First-principles data

Compound	System	Theory	Remark	Formation energy from the H-passivated site (charge +1) [eV]	Formation energy from the H-passivated site (charge 0) [eV]	Formation energy from the H-passivated site (charge -1) [eV]
SiO₂/Si(111)	Si dangling bond (backed by three Si, a centre of the Pb family) near the interface, 0.8 Å into the Si from interface 2, Fermi level at the VBM of Si, against H2 molecules	r2SCAN meta-GGA	one site in one model; not checked against measurements	1.31	1.15	1.85